DFT results

| compound | symmetry | system | functional | remark | result |
|---|---|---|---|---|---|
| hexagonal Li3 P2 Sb1 Sr3 | P-62m | - | PBEsol | - | volume 23 Å³ per atom |
| rhombohedral Mg1 Pb1 Se1 Te1 | R3m | - | PET-MAD-S 1.6 (machine-learned potential) | without LO-TO splitting | top optical phonon 204 cm⁻¹ |
| trigonal Cs1 K1 Na2 Te2 | P-3m1 | - | WC | - | hole mass (harmonic mean over directions) 0.619 m_e |
| monoclinic In1 Sb1 Se1 Te2 | C2/m | - | r²SCAN+D3(BJ) | without LO-TO splitting | top optical phonon 186 cm⁻¹ |
| rhombohedral Cd1 Te2 Zn1 | R3m | - | PBEsol | - | volume 31 Å³ per atom |
| trigonal Hf3 S5 Se5 Sn2 | P3m1 | - | r²SCAN+D3(BJ) | - | energy of formation -1.2 eV per atom |
| orthorhombic Pb6 S1 Se3 Te2 | Pmm2 | - | SevenNet-0 (machine-learned potential) | - | energy of formation -0.5 eV per atom |
| tetragonal Br1 O1 P1 | P4/nmm | - | HSE06+D3(BJ) | without LO-TO splitting | top optical phonon 584 cm⁻¹ |
| tetragonal Pb1 Rh1 Y1 | P4/nmm | - | r²SCAN+SOC | - | density of states within about 0.4 eV of the Fermi level 0.634 states/eV per atom |
| orthorhombic zirconium orthogermanate (ZrGeO4) | C222_1 | constrained to the TiGeO4 lattice | PBEsol | - | mean distance to the nearest neighbour 1.778 Å; mean distance from the Zr site to its 4 nearest neighbours 1.948 Å |
| tetragonal Cu1 Ni2 Y3 | P4/mmm | - | r²SCAN | - | density 6.302 g/cm³; mean distance to the nearest neighbour 2.935 Å; lattice constant a 3.396 Å; lattice constant c 10.23 Å; mean distance from the Cu site to its 8 nearest neighbours 2.985 Å |
| monoclinic As3 Cd1 Ge1 In2 Sb1 | Cm | - | HSE06 | - | computed band gap 0.3 eV |